Computed values

r2SCAN+rVV10 run on OH-terminated α-quartz SiO2(0001) with 9.7 OH nm⁻² as geminal silanols, Mo atom (bonded to O and 4 Cl, and to O of the surface) of intact adsorbed MoOCl4, θ = 0.70 nm⁻² finished: molybdenum–oxygen bond length = 1.65 Å, distance from Mo to its nearest bonded Cl neighbour = 2.29 Å, longest Mo–Cl bond = 2.35 Å, molybdenum–oxygen bond distance to the surface = 2.47 Å, z − z(top heavy atom of the adsorbate-free surface) = 2.7 Å